First-principles data

[r2SCAN+D3(BJ)-ATM] SnInSr₂ (P2₁/m), La dopant on a Sr site (next to 4 In and 3 Sn), on 1 of 16 sublattice sites (remark: doubtful: it includes the strain energy of another functional's geometry): substitution energy = -0.22 eV
[optPBE-vdW] AlGa₃P₃Sb (P3m1), Ni dopant on an Al site (next to 3 P and 1 Sb), on 1 of 6 sublattice sites (remark: doubtful: it includes the strain energy of another functional's geometry): substitution energy = 1.60 eV
[DFT-r2SCAN] InPd₁₂Y₃ (P4/mmm), Ta dopant on an Y site (site 2 of 2), on 1 of 6 sublattice sites: substitution energy = 1.12 eV
[SevenNet-l3i5 (machine-learned potential)] Zn₄CsP₃ (P4/mmm), Sr dopant on a Cs site, on 1 of 4 sublattice sites: substitution energy = -0.57 eV
[BEEF-vdW] ZnCd₂MgTe₄ (Pmm2), Na dopant on a Mg site, on 1 of 4 sublattice sites (remark: doubtful: it includes the strain energy of another functional's geometry): substitution energy = 1.15 eV
[MACE-MPA-0 (machine-learned potential)] Nb₃Ta₂HfC₆ (P3m1), N dopant on a C site (site 5 of 6), on 1 of 24 sublattice sites: substitution energy = -0.94 eV
[r2SCAN+rVV10] C40 CrSi2 (P6222), Ta substituting for Cr, 1 in 9: substitution energy = 0.34 eV
[vdW-DF-C09] La2Pd3CuAl4 (P-4m2), Ni substituting for Cu, 1 in 4 (remark: doubtful: it includes the strain energy of another functional's geometry): substitution energy = -0.32 eV
[DFT-PBEsol] Ruddlesden-Popper TiSr₂O₄ (I4/mmm), Cd dopant on a Sr site, on 1 of 10 sublattice sites: substitution energy = 4.70 eV
[r2SCAN+SOC] SnIn (P6̄m2), Cd dopant on an In site, on 1 of 18 sublattice sites (remark: doubtful: it includes the strain energy of another functional's geometry): substitution energy = 0.14 eV
[DFT-PBEsol] RuZr₄N₂ (Cmcm), Ti dopant on a Zr site (next to 2 N and 2 Ru), on 1 of 16 sublattice sites (remark: doubtful: it relaxed to a cell whose proportions differ from the given one's by over 8%): substitution energy = 0.29 eV
[revTPSS] SnGe9Si2 (Cm), Ga substituting for Ge (site 4 of 9), 1 in 27 (remark: doubtful: it includes the strain energy of another functional's geometry): substitution energy = 0.15 eV
[DFT-HSE06] CoCa₂C₂N₂ (C2/c), Cu dopant on a Co site, on 1 of 4 sublattice sites (remark: doubtful: it includes the strain energy of another functional's geometry): substitution energy = 1.16 eV
[r2SCAN+rVV10] Ti3Ni (Pm-3n), Zn substituting for Ni, 1 in 8: substitution energy = 0.13 eV
[SCAN] SrPtGa (P-6m2), Cd substituting for Ga, 1 in 8 (remark: doubtful: it includes the strain energy of another functional's geometry): substitution energy = 0.82 eV
[DFT-PBEsol] Ta₂TiZrN₄ (Pmm2), Nb dopant on a Zr site, 1 in every 4, with -1% equibiaxial strain parallel to (001) in the ordered crystal's frame: substitution energy = 0.90 eV
[DFT-PBEsol] ZnCu₂AsS₄ (I4̄2m), Cl dopant on a S site, on 1 of 16 sublattice sites: substitution energy = -0.80 eV
[DFT-r2SCAN] Ga₃PtSr (I4mm), Zn dopant on a Pt site, on 1 of 5 sublattice sites: substitution energy = 1.47 eV
[DFT-PBEsol] Sn₄CuAu₂Co (P2/m), Cd dopant on a Cu site, on 1 of 4 sublattice sites: substitution energy = 0.85 eV
[DFT-HSE06] ZnAu₃ (P6̄m2), Ga dopant on a Zn site, on 1 of 9 sublattice sites (remark: doubtful: it includes the strain energy of another functional's geometry): substitution energy = -0.10 eV
[DFT-r2SCAN] ZnSnMg₂O₄ (Pm), Bi dopant on a Sn site, on 1 of 4 sublattice sites: substitution energy = 1.55 eV
[DFT-PBEsol] TaAs (I4₁md), Be dopant on an As site, on 1 of 18 sublattice sites: substitution energy = 2.84 eV
[PET-OMat-S (machine-learned potential)] CdCu₂GeS₃Te (Cm), Pb dopant on a Cu site, on 1 of 8 sublattice sites: substitution energy = 0.74 eV
[MACE-MPA-0 (machine-learned potential)] MgYCu4 (F-43m), Au substituting for Cu, 1 in 16: substitution energy = -0.65 eV
[DFT (LDA)] L12 TiAl3 (Pm-3m), Si substituting for Al, 1 in 48 (remark: doubtful: it includes the strain energy of another functional's geometry): substitution energy = 0.25 eV
[DFT-HSE06] MnP-type PdSi, Mn dopant on a Pd site, on 1 of 16 sublattice sites (remark: doubtful: it includes the strain energy of another functional's geometry): substitution energy = 2.29 eV
[MS1] Pb₈S₃Se₄Te (P4/mmm), Br dopant on a Se site (site 2 of 2), on 1 of 8 sublattice sites (remark: doubtful: it includes the strain energy of another functional's geometry): substitution energy = 0.40 eV
[BEEF-vdW] PtPd9Bi2 (P4/mmm), Zn substituting for Pd (site 2 of 4), 1 in 18 (remark: doubtful: it includes the strain energy of another functional's geometry): substitution energy = -0.26 eV
[DFT-HSE06] MoW₃Se₆Te₂ (Cm), Cl dopant on a Te site, on 1 of 4 sublattice sites (remark: doubtful: it includes the strain energy of another functional's geometry): substitution energy = 0.26 eV
[DFT-PBEsol] IrGe₄ (P3₁21), Pt dopant on a Ge site (site 2 of 3), on 1 of 24 sublattice sites: substitution energy = 0.27 eV
[MS0] InZr₂N MAX phase, Se dopant on a N site, on 1 of 8 sublattice sites (remark: doubtful: it includes the strain energy of another functional's geometry): substitution energy = 3.28 eV
[MACE-MPA-0 (machine-learned potential)] Al₃Pt₂ (P3̄m1), Ga dopant on a Pt site, on 1 of 18 sublattice sites: substitution energy = 2.70 eV